r2SCAN+D4 predicts that ZrB (zirconium monoboride) in R-3m has a crystal density of 6.13 g cm⁻³, a decomposition energy ΔE_d (compound minus competing phases) of 51 meV per atom and a density of states at the Fermi level of 0.30 per eV per atom. In the lab, ZrB (cubic, Fm-3m) shows a density of 6.48 g/cm³ (theoretical density).